Computed values

[DFT-r2SCAN] CaRhIn (No. 62): electric field gradient V_zz at Ca = 1.45 ×10²¹ V/m², (V_xx − V_yy)/V_zz at the Ca site = 0.23, absolute value of eQV_zz/h at the calcium nucleus = 1.43 MHz, highest nuclear quadrupole resonance frequency of calcium = 0.305 MHz, electric field gradient V_zz at Rh = -2.76 ×10²¹ V/m², (V_xx − V_yy)/V_zz at the Rh site = 0.95
[DFT-r2SCAN] polar Dion–Jacobson phase CsNdNb₂O₇: electric field gradient V_zz at Cs = -1.52 ×10²¹ V/m², (V_xx − V_yy)/V_zz at the Cs site = 0.81, absolute value of eQV_zz/h at the cesium nucleus = 0.126 MHz, highest nuclear quadrupole resonance frequency of cesium = 0.025 MHz, electric field gradient V_zz at Nb = -4.09 ×10²¹ V/m², (V_xx − V_yy)/V_zz at the Nb site = 0.45
[DFT-r2SCAN] MgZr₂Rh₂ (No. 71): electric field gradient V_zz at Mg = 2.89 ×10²¹ V/m², (V_xx − V_yy)/V_zz at the Mg site = 0.67, absolute value of eQV_zz/h at the magnesium nucleus = 13.9 MHz, highest nuclear quadrupole resonance frequency of magnesium = 3.88 MHz, electric field gradient V_zz at Zr = -0.51 ×10²¹ V/m², (V_xx − V_yy)/V_zz at the Zr site = 0.52
[DFT-r2SCAN] SrAg₁₀Al₂ (No. 69): electric field gradient V_zz at Sr = -0.94 ×10²¹ V/m², (V_xx − V_yy)/V_zz at the Sr site = 0.65, absolute value of eQV_zz/h at the strontium nucleus = 6.96 MHz, highest nuclear quadrupole resonance frequency of strontium = 1.12 MHz, electric field gradient V_zz at Al = -0.69 ×10²¹ V/m², (V_xx − V_yy)/V_zz at the Al site = 0.01
[DFT-r2SCAN] YSc5Rh4 (P4/mmm): electric field gradient V_zz at Y = -9.44 ×10²¹ V/m², (V_xx − V_yy)/V_zz at the Y site = 0.00
[r2SCAN+rVV10] Sb₂TeS₂ (No. 166): electric field gradient V_zz at Sb = -0.37 ×10²¹ V/m², (V_xx − V_yy)/V_zz at the Sb site = 0.00, absolute value of eQV_zz/h at the antimony nucleus = 4.88 MHz, highest nuclear quadrupole resonance frequency of antimony = 1.46 MHz, electric field gradient V_zz at Te = 22.1 ×10²¹ V/m², (V_xx − V_yy)/V_zz at the Te site = 0.00
[DFT-r2SCAN] Nb2MnFe5B2 (P4/mbm): electric field gradient V_zz at Nb = 3.58 ×10²¹ V/m², (V_xx − V_yy)/V_zz at the Nb site = 0.77, absolute value of eQV_zz/h at the niobium nucleus = 27.7 MHz, highest nuclear quadrupole resonance frequency of niobium = 4.38 MHz, electric field gradient V_zz at Mn = -1.05 ×10²¹ V/m², (V_xx − V_yy)/V_zz at the Mn site = 0.80
[r2SCAN+U] Rb₂KCrF₆ (No. 225): electric field gradient V_zz at Rb = 0.00 ×10²¹ V/m², electric field gradient V_zz at K = 0.00 ×10²¹ V/m², electric field gradient V_zz at Cr = 0.00 ×10²¹ V/m², electric field gradient V_zz at F = 6.74 ×10²¹ V/m², (V_xx − V_yy)/V_zz at the F site = 0.00
[DFT-r2SCAN] ordered Ca₂Ge₀.₅Si₀.₅ (No. 166): electric field gradient V_zz at Ge = 0.033 ×10²¹ V/m², (V_xx − V_yy)/V_zz at the Ge site = 0.00, absolute value of eQV_zz/h at the germanium nucleus = 0.156 MHz, highest nuclear quadrupole resonance frequency of germanium = 0.026 MHz, electric field gradient V_zz at Si = 0.00 ×10²¹ V/m²
[DFT-r2SCAN] GeNbS₂ (No. 194): electric field gradient V_zz at Ge = 5.47 ×10²¹ V/m², (V_xx − V_yy)/V_zz at the Ge site = 0.00, absolute value of eQV_zz/h at the germanium nucleus = 25.9 MHz, highest nuclear quadrupole resonance frequency of germanium = 4.32 MHz, electric field gradient V_zz at Nb = -4.45 ×10²¹ V/m², (V_xx − V_yy)/V_zz at the Nb site = 0.00
[DFT-r2SCAN] LaYRh₂Ga₂ (No. 164): electric field gradient V_zz at Rh = 10.6 ×10²¹ V/m², (V_xx − V_yy)/V_zz at the Rh site = 0.00, electric field gradient V_zz at Ga = 14.2 ×10²¹ V/m², (V_xx − V_yy)/V_zz at the Ga site = 0.00, absolute value of eQV_zz/h at the gallium nucleus = 58.9 MHz, highest nuclear quadrupole resonance frequency of gallium = 29.4 MHz
[r2SCAN+rVV10] Na₂GaAlTe₄ (No. 82): electric field gradient V_zz at Ga = 2.66 ×10²¹ V/m², (V_xx − V_yy)/V_zz at the Ga site = 0.00, absolute value of eQV_zz/h at the gallium nucleus = 11.0 MHz, highest nuclear quadrupole resonance frequency of gallium = 5.50 MHz, electric field gradient V_zz at Al = 1.28 ×10²¹ V/m², (V_xx − V_yy)/V_zz at the Al site = 0.00
[r2SCAN+rVV10] Ba₄US₆ (No. 167): electric field gradient V_zz at S = 1.42 ×10²¹ V/m², (V_xx − V_yy)/V_zz at the S site = 0.85, absolute value of eQV_zz/h at the sulfur nucleus = 2.39 MHz, highest nuclear quadrupole resonance frequency of sulfur = 1.33 MHz
[DFT-r2SCAN] NaGaH₃BP₂O₁₀ (No. 15): electric field gradient V_zz at P = 3.05 ×10²¹ V/m², (V_xx − V_yy)/V_zz at the P site = 0.40
[DFT-r2SCAN] Sc₂NbFe₉ (No. 166): electric field gradient V_zz at Sc = 0.75 ×10²¹ V/m², (V_xx − V_yy)/V_zz at the Sc site = 0.00, absolute value of eQV_zz/h at the scandium nucleus = 3.97 MHz, highest nuclear quadrupole resonance frequency of scandium = 0.851 MHz, electric field gradient V_zz at Nb = 8.12 ×10²¹ V/m², (V_xx − V_yy)/V_zz at the Nb site = 0.00
[DFT-r2SCAN] Sr3Rh4Zn4 (I-43m): electric field gradient V_zz at Zn = -7.86 ×10²¹ V/m², (V_xx − V_yy)/V_zz at the Zn site = 0.00, absolute value of eQV_zz/h at the zinc nucleus = 23.2 MHz, highest nuclear quadrupole resonance frequency of zinc = 6.96 MHz